Calculated properties

Task: estimate the DFT (r2SCAN) result for the (10-10) Hf₆FeGa₂ surface in P-62m (Hf-terminated, with Ga beneath).
Answer: scalar surface stress ½ Tr f (positive if tensile) -0.2 N/m